DFT results

1. Ca4P6O19 in P-1, No. 2: DFT (r2SCAN) electron effective mass 0.53 m_0
2. CaSiF6·2H2O in P2_1/c, No. 14: DFT (r2SCAN) electron effective mass 0.59 m_0
3. Pb2MnUO6 in C2/m, No. 12: r2SCAN+U electron effective mass 12.00 m_0
4. Sm2US5 in Pnma, No. 62: DFT (r2SCAN) electron effective mass 0.88 m_0
5. AgMnAs2O7 in C2, No. 5: r2SCAN+U electron effective mass 2.30 m_0
6. Tl3PaPu3S8 in R-3m: r2SCAN+rVV10 electron effective mass 37.00 m_0
7. Rb5I4Cl in Immm, No. 71: r2SCAN+rVV10 electron effective mass 0.37 m_0
8. C14H14BrNO5 in P2_1, No. 4: r2SCAN+rVV10 electron effective mass 19.00 m_0